[SOGGA] In₆Ag₆Ba [#12], neutral indium monovacancy (site 2 of 3), 26-atom cell, from the pure elements (remark: doubtful: it includes the strain energy of another functional's geometry): E_form = 1.60 eV
[PBEsol] Cu₇Ni [#10], neutral copper monovacancy (site 3 of 5), 32-atom cell, Ni-rich: E_form = 1.57 eV
[PBEsol] Ni₉HfSi₂ [#123], neutral hafnium on the silicon site, 48-atom cell, from the pure elements: E_form = 0.40 eV
[PBEsol] SnSiGe₂ [#115], neutral tin monovacancy, 32-atom cell, from the pure elements (remark: doubtful): E_form = 1.73 eV